Simulation summary

monoclinic Sr5LaN4 in No. 12 was studied in vdW-DF-cx (remark: doubtful: the average over energy may be far from the value at the Fermi level itself, and can even change the other way), where its average DOS within approximately ±0.2 eV of the Fermi level equals 0.295 states/eV per atom.
Within PET-OMat-S (machine-learned potential), Hf3Ni in I4/mmm is found to have a V/N of 19 Å³/atom.
PdHgF6 in R-3 was studied in WC (remark: doubtful), where its hole conductivity effective mass (directional harmonic mean) equals 2.762 m₀.
In the lab, unstrained CoGe2 (phase not stated) shows a band gap of 0 eV (metallic, no gap). CoGe2 in P42/mnm (+3% biaxial strain in the (001) plane) was studied in HSEsol+SOC, where its calculated band gap equals 0.0 eV.